Simulation summary

With PBEsol+DMFT, we obtain for rock-salt CoO (Fm-3m) (-1.6% biaxial strain in the (110) plane) (remark: not the ground state) a largest screened d-shell local moment in the paramagnetic phase of 2.858 Bohr magnetons and a max. instantaneous d moment of 2.883 Bohr magnetons.
Calculations on Hf2V2C3N (R-3m) with PBEsol+DMFT yield a largest screened d-shell local moment in the paramagnetic phase of 0.174 Bohr magnetons, a max. instantaneous d moment of 1.761 Bohr magnetons and a ratio of the quasiparticle effective mass to the band mass of 1.243.
Calculations on WNi4 (I4/m) with PBEsol+DMFT yield a largest screened d-shell local moment in the paramagnetic phase of 0.091 Bohr magnetons, a max. instantaneous d moment of 1.042 Bohr magnetons and a ratio of the quasiparticle effective mass to the band mass of 1.372.
With PBEsol+DMFT, we obtain for Pd2CoNiSb8 (P-1) a largest screened d-shell local moment in the paramagnetic phase of 0.082 Bohr magnetons, a max. instantaneous d moment of 1.343 Bohr magnetons and a ratio of the quasiparticle effective mass to the band mass of 1.078.
With PBEsol+DMFT, we obtain for Al2Fe3Ge (R-3m) (remark: not the ground state) a largest screened d-shell local moment in the paramagnetic phase of 1.165 Bohr magnetons, a max. instantaneous d moment of 1.993 Bohr magnetons and a ratio of the quasiparticle effective mass to the band mass of 3.089.
Calculations on CdMoF6 (P63/mmc) (cell parameters taken from HgMoF6) with PBEsol+DMFT yield a largest screened d-shell local moment in the paramagnetic phase of 1.743 Bohr magnetons and a max. instantaneous d moment of 2.041 Bohr magnetons.
Calculations on Sc2MnRu3 (P-3m1) with PBEsol+DMFT yield a largest screened d-shell local moment in the paramagnetic phase of 3.214 Bohr magnetons and a max. instantaneous d moment of 3.482 Bohr magnetons.
With PBEsol+DMFT, we obtain for LiVTe2 (P63/mmc) a largest screened d-shell local moment in the paramagnetic phase of 0.355 Bohr magnetons and a max. instantaneous d moment of 2.077 Bohr magnetons.
With PBEsol+DMFT, we obtain for Sr2RhCoSi2 (P-4m2) a largest screened d-shell local moment in the paramagnetic phase of 0.067 Bohr magnetons, a max. instantaneous d moment of 1.367 Bohr magnetons and a ratio of the quasiparticle effective mass to the band mass of 1.083.
With PBEsol+DMFT, we obtain for VO (R-3m) (started as C2/m) a largest screened d-shell local moment in the paramagnetic phase of 0.533 Bohr magnetons, a max. instantaneous d moment of 1.793 Bohr magnetons and a ratio of the quasiparticle effective mass to the band mass of 1.899.
With PBEsol+DMFT, we obtain for MnCo2InN (P4/mmm) (uniaxially strained by +0.8% along [001]) a largest screened d-shell local moment in the paramagnetic phase of 2.727 Bohr magnetons and a max. instantaneous d moment of 3.076 Bohr magnetons.
Calculations on cubic BaFeO3 (Pm-3m) (uniaxially strained by +1.2% along [001]) with PBEsol+DMFT yield a largest screened d-shell local moment in the paramagnetic phase of 3.814 Bohr magnetons and a max. instantaneous d moment of 3.969 Bohr magnetons.